Computed values

H_i in half-Heusler titanium nickel tin was studied in r²SCAN (remark: may include the filling of a band), where its Eb of one added H atom equals -0.76 eV.
Within r²SCAN, H_i in Sc3InHfN5 in #160 is found to have an Eb of one added H atom of -1.41 eV, a lattice volume expansion due to a single hydrogen interstitial of 3.9 Å³ and a change in the cell's net magnetic moment due to a single hydrogen interstitial of 0.00 μ_B.
Within r²SCAN, interstitial H in Ta7MoN8 in P-6 is found to have an Eb of one added H atom of -0.83 eV, a lattice volume expansion due to a single hydrogen interstitial of 2.1 Å³ and a change in the cell's net magnetic moment due to a single hydrogen interstitial of 0.00 μ_B.
Interstitial H in B20 PtAl in P213 was studied in r²SCAN, where its Eb of one added H atom equals -0.79 eV and its lattice volume expansion due to a single hydrogen interstitial equals 3.3 Å³.